Calculated properties

When LaCuGe [P6_3/mmc] is calculated with DFT (r2SCAN), the ρ × λ (worst axis) is 152 ×10⁻¹⁶ Ω m². When Ti5TaIn4 [P4/mmm] is calculated with DFT (r2SCAN), the ρ × λ (worst axis) is 46.9 ×10⁻¹⁶ Ω m². When UCrC2 [Pnma] is calculated with DFT (r2SCAN), the ρ × λ (worst axis) is 59.8 ×10⁻¹⁶ Ω m². We ran DFT (r2SCAN) on Sc4Zr2Ge3C3 [C2/c] and found that its ρ × λ (worst axis) is 69.7 ×10⁻¹⁶ Ω m².